First-principles data

Al in the core of the Σ13 (431)[$\bar{1}$11] STGB in FCC Cu (1.02 solute atoms per nm²) was studied in RPBE (remark: the same calculation in r2SCAN missed its lab check), where its ΔE$_{seg}$ of the lowest-energy segregation site vs. the most stable bulk Cu site (negative = favourable) equals -0.11 eV.